Simulation summary

| formula | system | functional | remark | net Nb growth per cycle (200 °C) [atoms/nm²] | net Si growth per cycle (200 °C) [atoms/nm²] | net Nb growth per cycle (300 °C) [atoms/nm²] | net Si growth per cycle (300 °C) [atoms/nm²] |
|---|---|---|---|---|---|---|---|
| thermal ALD of NbSi2 on Si-terminated NbSi2(10-12) from NbF5, then SiCl4, then H2 | doses: 10 Pa for 2 s then 100 Pa for 10 s then 100 Pa for 10 s, with 5 s purges | a mean-field microkinetic model on r2SCAN+rVV10//rev-vdW-DF2 (worse than guessing on published processes) | this model missed its lab check; saturation is unsure, as dense layers rebuild the surface; no growth of NbSi2; that may be false, as this functional puts deposition too far uphill; not yet steady | 0.00 | 0.00 | -0.0059 | -0.012 |